Calculated properties

At the r²SCAN level, the hafnium zirconium carbide Hf2ZrC2 (C2/m, no. 12) shows a total magnetic moment per atom of 0.00 μB per atom. In the lab, ZnMnF6 (R-3) shows a saturation moment per atom of 0.359 μB (LiSbF6 type, 4.2 K, magnetization vs 1/H). According to r²SCAN, the zinc manganese fluoride ZnMnF6 (R-3, no. 148) has a total magnetic moment per atom of 0.38 μB per atom. At the r2SCAN+rVV10 level, 15R-ZnS shows a total magnetic moment per atom of 0.00 μB per atom. According to r²SCAN, the hafnium tungsten nitride HfW3N4 (Pm-3m, no. 221) (remark: the magnetic order is undecided) has a total magnetic moment per atom of 0.00 μB per atom.